Crystal	Space group	System	Method	Remark	CBM depth below vacuum [eV]	experimental value
orthorhombic Ga2AlAs3 (100) surface	Imm2	slab thickness = 10.0 Å	r2SCAN+D3(BJ)-ATM	-	4.23	-
trigonal PbAl2HfO6 (11-20) surface	P-3m1	slab thickness = 3.5 Å	DFT-PBE	-	2.59	-
monoclinic Sn2GeSe6	C2/m	two-dimensional crystal, 1 monolayer	PBE+D3(BJ)	-	5.42	-
rhombohedral KO3Br (11-20) surface	R3m	slab thickness = 6.0 Å	HSE06@PBE	-	1.64	-
monoclinic Al4PAs3 (010) surface	Cm	slab thickness = 8.0 Å	DFT-PBE	-	4.24	-
Hf3SnS6Se2	-	two-dimensional crystal	DFT-HSE06	-	5.86	-
monoclinic GeSi2N4 (010) surface	P21/m	slab thickness = 7.4 Å	rev-vdW-DF2	-	5.01	-
WSeTe	-	sheet	DFT-HSE06	doubtful	3.81	-
MoAsBr	-	Cl_Br center in a sheet, 1/12 substitution	DFT-PBEsol	doubtful	5.27	-
monoclinic TaVO5 (010) surface	P21/m	slab thickness = 7.4 Å	DFT-PBEsol	-	4.97	-
trigonal SnC (11-20) surface	P3m1	slab thickness = 3.5 Å	DFT-PBEsol	-	3.88	-
wurtzite InN (10-10) surface	P63mc	slab thickness = 6.1 Å	DFT-PBE	-	4.61	InN (P63mc): electron affinity = 5.8 eV (approximate)
zinc blende AlP (110) surface	-	slab thickness = 5.8 Å	DFT (LDA)	-	5.56	-
InGaBiI	P63mc	(10-10) surface, 13.2 Å film	DFT-PBE	-	4.52	-
monoclinic MgZnO2 (010) surface	Cm	slab thickness = 6.5 Å	HSE06@PBE	-	3.23	-
gamma-CuBr	F-43m	(110) surface, 10.1 Å film	PBEsol+D3(BJ)	-	4.03	-
h-MgO (0001) surface	P63/mmc	slab thickness = 8.5 Å	DFT-r2SCAN	-	1.90	MgO (Fm-3m): electron affinity = 1 eV
trigonal InAl2As3 (11-20) surface	P3m1	slab thickness = 6.2 Å	DFT-PBE	-	4.84	-
GeSb2SeTe3	-	two-dimensional crystal	PBE+D2	doubtful	4.00	-
tetragonal SnSiO4 (100) surface	P-421m	slab thickness = 6.8 Å	LAK	-	5.18	-
θ-Al2O3	C2/m	(100) surface, 17.4 Å film	HSE06+D3(BJ)	-	2.19	Al2O3 (phase not stated): electron affinity = 1.35 eV
SnGeSe2	Pmc21	sheet, 3 layers	rev-vdW-DF2	doubtful	4.47	-
HfTiN2Cl2	P21/m	sheet, 1 layer	PBE+D3(BJ)	-	5.21	-
trigonal Al2GaP2As (11-20) surface	P3m1	slab thickness = 7.9 Å	PBE0@PBE	-	3.65	-
rhombohedral PbSnSTe (11-20) surface	R3m	slab thickness = 8.8 Å	DFT-HSE06	-	3.44	-
o-HfO2 (100) surface	Pca21	slab thickness = 10.4 Å	DFT-PBEsol	-	3.17	HfO2 (phase not stated): electron affinity = 2.7 eV
orthorhombic SiGeO4 (010) surface	Cmmm	slab thickness = 12.4 Å	DFT-PBEsol	-	5.75	-
GaAl3PSb3	Cm	(010) surface, 8.5 Å film	DFT-PBEsol	-	4.24	-
tetragonal HfTiO4 (100) surface	I-4m2	slab thickness = 5.9 Å	LDA+U	-	3.99	-
GaAlNP	R3m	(11-20) surface, 3.5 Å film	PBE+D3(BJ)	-	3.40	-
rhombohedral CsKPtCl3Br3 (11-20) surface	R3m	slab thickness = 3.7 Å	DFT-PBE	-	4.47	-
SnPt2S2Se4	-	two-dimensional crystal	DFT-HSE06	-	4.12	-